Computed values

formula  symmetry  case  theory  net magnetic moment of the vacancy supercell relative to the pristine supercell [Bohr magnetons]
Pd4Zr3  R-3  neutral vacant palladium site  r2SCAN meta-GGA  0.00